First-principles data

At the vdW-DF2 level, TiS2 in P-3m1 shows a mean Fermi velocity of 3.102 10⁵ m/s. At the PBEsol level, a Pb dopant on a Nb site in TaNbC2 in Pmma (1/8 substitution) shows a density of states within about 0.4 eV of the Fermi level of 0.406 states/eV per atom. At the PBE level, a TaNb2HfC3(11-20) slab in R3m (film thickness 7.9 Å) shows a surface energy of 3.01 J/m2. At the r2SCAN level, Ge2CSi7 in Cm shows a highest zone-centre vibration of the computed cell of 730.0 cm⁻¹ and an energy of mixing from Ge3Si7 and C3Si7 in the Imm2 structure of 90.53 meV/atom. According to r2SCAN, a CuPt-ordered InGaSb2(11-20) slab (film thickness 4.5 Å) has a surface energy of 0.39 J/m2. According to PBE, TaInSe2 in P-6m2 has a density of states within about 0.4 eV of the Fermi level of 0.441 states/eV per atom. At the MACE-MPA-0+D3(BJ) (machine-learned potential) level, the (11-20) surface of AlYO3 in P3m1 (5.0 Å film) shows a surface energy of 0.61 J/m2. According to PBE, a VCoNiSi3(11-20) slab in R3m (film thickness 7.6 Å) (remark: doubtful: it includes the strain energy of another functional's geometry) has a surface energy of 1.97 J/m2. As measured, Ga2O3 (C2/m) has a formation enthalpy of -2.239 eV/atom (298 K). At the r2SCAN level, alpha-Ga2O3 in R-3c shows an energy of formation of -2.10 eV/atom. At the PBE+D3(BJ) level, Ga4TeSSe2 in P3m1 shows a calculated band gap of 0.59 eV. According to r2SCAN+rVV10, a Hg dopant on a Sb site in a sheet of ScSbSeTe2 (1/7 substitution) (remark: doubtful: it includes the strain energy of another functional's geometry) has a substitution energy of 0.24 eV. At the optB86b-vdW level, a TaWSi4(010) slab in Cmmm (film thickness 16.0 Å) (remark: doubtful: it includes the strain energy of another functional's geometry) shows a surface energy of 2.48 J/m2.